Computed values

crystal; space group; system; method; remark; electron affinity [eV]
LaLuO3; P3m1; (11-20) surface, 5.6 Å film; AM05; -; 0.65
Ba2HfO4(001); I4/mmm, tetragonal; 6.7 Å thick film; PBE0@PBE; -; 0.65
In2S3(100); P21/m, monoclinic; 12.4 Å thick film; DFT-PBEsol; -; 5.72
Mg8SiSn3; Pm-3m; (111) surface, 3.8 Å film; DFT-r2SCAN; -; 2.94
Mg5CdS6(010); C2/m, monoclinic; 5.5 Å thick film; r2SCAN+rVV10+SOC; -; 3.78
NaO2Cl(010); C2/c, monoclinic; 12.9 Å thick film; DFT-HSE06; -; 1.06
SrO; -; (10-11) surface slab, approximately 15 Å thick; DFT-r2SCAN; -; 2.45
MgHg4Se5(100); I-4m2, tetragonal; 8.7 Å thick film; BEEF-vdW; -; 4.92
ThCrS3(100); Pnma, orthorhombic; 7.1 Å thick film; DFT-HSE06; not the ground state; 3.22
scheelite RbReO4(001); -; 6.5 Å thick film; DFT-PBEsol; -; 3.09
BeZn2S3; Imm2; (010) surface, 21.9 Å film; DFT-HSE06; -; 2.61
Mg2AgAlS4(100); I-42m, tetragonal; 5.7 Å thick film; DFT-PBEsol; -; 4.40
RbMnO4(001); Pnma, orthorhombic; 3.8 Å thick film; r2SCAN+SOC; -; 5.00
TbHO2; P21/m; (010) surface, 3.6 Å film; DFT-HSE06; -; 1.18
RaGa2Br6; -; neutral Ra monovacancy (VRa) in a sheet, 36-atom host supercell; DFT-PBEsol; -; 6.24
Pb2CdSeTe2; C2/m; (100) surface, 13.0 Å film; DFT-r2SCAN; -; 3.66